| compound | space group | system | method | remark | top optical phonon [cm-1] |
|---|---|---|---|---|---|
| Mo2Rh3Ag3 | Amm2 | - | PBEsol | without LO-TO splitting | 241 |
| SrAg2Te2 | P-3m1, trigonal | - | vdW-DF3-opt2 | without LO-TO splitting | 128 |
| IrRhZnAl | F-43m, cubic | -2.4% biaxial strain parallel to (110) | PBEsol | without LO-TO splitting | 361 |
| Ca4BiTe2Br | I4/mmm, tetragonal | - | HSE06 | without LO-TO splitting | 180 |